Simulation summary

Compound, Symmetry, System, Theory, Remark, Result, observed
orthorhombic Sc2Ni2Pb(010), #65, non-spin-polarized, r2SCAN, -, surface energy 1.18 J/m², -
rhombohedral Mg2GaSbO6, #146, -, r2SCAN+rVV10, -, net moment 0.00 μB per atom, -
AgScSe2, R-3m, (0001) surface, r2SCAN+rVV10, -, ionization potential 4.46 eV, -
cubic Cs3KH4, #217, -, HSE06, -, computed least direct gap 3.34 eV, -
orthorhombic K3Cu3Se2S, #63, -, "an optimally tuned hybrid (PBE-based, with a spin-orbit correction)", -, "computed excess of the least direct gap over the band gap, by the optimally tuned hybrid 0.00 eV", -
rhombohedral La2TeBr2, #166, -, vdW-DF3-opt2, -, net moment 0.00 μB per atom, -
dolomite-type barium titanium borate, -, -, r2SCAN, -, net moment 0.00 μB per atom, -
"crystal of GaAs grown at anion share 0.5 and a temperature of 400 °C, with zinc doping of 10^18 per cm³", -, -, VASP (PBEsol), -, log10 of the holes per cm³ 17.95; log10 of the solubility per cm³ 20.11; supersaturation -0.572 eV, -
monoclinic HfZr2(51-1), #8, -, r2SCAN, -, surface energy 1.92 J/m², -
ZnBe2O3, Cc, -, r2SCAN, -, energy of formation -2.46 eV per atom, -
Tb2Pd2Pb, P4/mbm, -, r2SCAN, -, energy of formation -0.92 eV per atom, -
tetragonal gallium antimonate(110), #113, -, r2SCAN+rVV10, -, semilocal ionisation energy 8.15 eV; semilocal electron affinity 6.62 eV, -
cation-first Mg2Cd2Se3Te/In2PAs heterojunction with As–Be pairs at −0.3% substrate strain, -, -, VASP (PBE), positive if it keeps its carrier in the second material, valence band offset 0.914 eV; conduction band offset 0.157 eV, -
tetragonal CsZr2TeS3, #139, -, r2SCAN+rVV10, -, magnetisation 0.00 T; size of the spin polarisation at Fermi level 0.0 %, -
rhombohedral CsSbO3(0001), #148, -, "HSE06, with the vacuum from r2SCAN+rVV10", -, ionisation energy by HSE06 4.58 eV; electron affinity by HSE06 0.19 eV, -
ScNi3, P63/mmc, -, r2SCAN, -, volume 12.6 Å³ per atom, -
tetragonal KBa2VO5, #140, -, r2SCAN, -, volume 17.6 Å³ per atom, -
RhAuAl2, Fm-3m, -, r2SCAN, -, net moment 0.00 μB per atom, -
+0.6%-strained InP with Ca impurities at a density of 2×10¹⁴ cm⁻³, -, -, VASP (r2SCAN), the next with an even envelope, splitting to the next level 21.4 meV, -
tetragonal LiCaH3, #140, -, r2SCAN, -, net moment 0.00 μB per atom, -
cubic BaFeO3, -, -, r2SCAN, -, density 6.55 g/cm³; energy above competing phases 67 meV/atom; cohesive energy 5.24 eV/atom; states at Fermi level 0.11 per eV per atom, BaFeO3 (perovskite type): density 6.303 g/cm³ (X-ray cell volume)
triclinic Li3TcO5(001), #2, -, r2SCAN+rVV10, -, semilocal ionisation energy 6.76 eV; semilocal electron affinity 4.91 eV, -
trigonal lithium lead triiodide, #156, -, r2SCAN+rVV10, -, energy of formation -0.95 eV per atom, -
monoclinic LuAlI4, #13, -, r2SCAN, -, net moment 0.00 μB per atom, -